Calculations on In substituting for Pb (site 1 of 2) in LiScPb2O6 (R3) (25% In) with LDA (VWN) (remark: doubtful) yield a calculated largest gap near E<sub>F</sub> of 1.177 eV.